Simulation summary

1. LuYSi2O7 (C2), under biaxial strain of -2.25% in the (001) plane, other dimensions fixed: DFT (PBE) orientationally averaged effective hole mass (harmonic average) 2.671 m_e, strain energy Es 14.98 meV per atom, average of the two in-plane principal stresses (tension taken as positive) -8.168 GPa
2. Ti4C3N (Pm-3m), under biaxial strain of +1.6% in the (001) plane, other dimensions fixed: GFN1-xTB (tight binding) strain energy Es 9.767 meV per atom, average of the two in-plane principal stresses (tension taken as positive) 9.011 GPa
3. Cs2LiInI6 (P4/mmm): PET-OMAD-S (machine-learned potential) formation energy per atom -1.2 eV per atom
4. NbInCs4Br12 (R-3m): PET-MAD-S 1.6 (machine-learned potential) lowest zone-center optical phonon frequency (negative if imaginary) 15.20 cm⁻¹
5. SrBaZr2O6 (P4/mmm): SevenNet-0 (machine-learned potential) formation energy per atom -3.2 eV per atom
6. VTi2NbSi4 (Pmmm): DFT (PBE) mean density of states in a window of roughly ±0.2 eV centred on EF 0.555 states/eV per atom
7. K2ZrMoO6 (P4/mmm), at 2 GPa: PET-OMat-S (machine-learned potential) volume 13 Å^3/atom
8. InGaAl2P4 (Pm), +1.5% uniaxial strain along [010], other dimensions held: r2SCAN meta-GGA orientationally averaged effective hole mass (harmonic average) 0.420 m_e, strain energy Es 2.202 meV per atom, longitudinal stress in uniaxial tension (+) or compression (−) 2.205 GPa
9. VCdLiF6 (P-31c): r2SCAN meta-GGA net spin moment 0.2 μ_B/atom
10. 2H-tungsten ditelluride, biaxially strained by +1.5% in the (0001) plane: rev-vdW-DF2 (remark: doubtful) electron band mass 0.46 m_e
11. Ga4P2SbAs (Cm), biaxially strained by +1.2% in the (001) plane: GFN1-xTB (tight binding) volume 25 Å^3/atom
12. Mg2CdPCl3 (P4/mmm): PET-OMAD-S (machine-learned potential) lowest zone-center optical phonon frequency (negative if imaginary) 48.54 cm⁻¹
13. Ta2ZrMgO8 (P2): DFT (PBEsol) (remark: doubtful) electron band mass 1.29 m_e
14. CuPt-ordered AlGaAs2, uniaxial strain ε = +1.2% along [0001]: GFN1-xTB (tight binding) lowest zone-center optical phonon frequency (negative if imaginary) 45.32 cm⁻¹
15. AlGa3P4 (Cm): GFN1-xTB (tight binding) volume 22 Å^3/atom
16. Ni4GeSi (Pmmn), uniaxial strain ε = -0.8% along [010]: MACE-MPA-0 (machine-learned potential) volume 11 Å^3/atom
17. Pt2Mn3W3 (P-6m2), biaxially strained by -1.5% in the (11-20) plane: DFT (PBEsol) lattice strain perpendicular to the (11-20) planes 1.555 %
18. PtSnSe2S2, freestanding sheet, both in-plane lattice constants changed by +4.5%: HSE06@PBE (remark: doubtful: the step to a band edge, which was taken from another method's bands, may not hold here) electron affinity 4.6 eV
19. NiEuSb (Pnma): PBE+U a 7.666 Å, b-axis lattice constant 4.595 Å, unit-cell edge length c 7.636 Å
20. GeSi15 (Amm2), biaxially strained by +1.5% in the (010) plane: r2SCAN meta-GGA volume 21 Å^3/atom
21. Cd6Te5Se (P31m), +2.4% biaxial strain in the (0001) plane: HSE06@PBE calculated smallest valence-to-conduction band gap at the same k-point 1.110 eV
22. O3-lithium cobalt oxide, biaxially strained by -1.5% in the (11-20) plane: DFT (PBEsol) strain energy Es 4.092 meV per atom, average of the two in-plane principal stresses (tension taken as positive) -5.161 GPa
23. PbTiN2 (R-3m): LAK calculated Eg 0.0 eV
24. Ta2La3N3O4 (I-4m2): r2SCAN+SOC calculated Eg 0.0 eV